At the r²SCAN level, a neutral vacant Sn site (site 2 of 3) in La2Ir3PtSn4 (P-4m2) (30 atoms/cell) shows a mean outward shift of the defect site's first shell of neighbours of -0.026 Å and a largest shift of a host atom of 0.179 Å.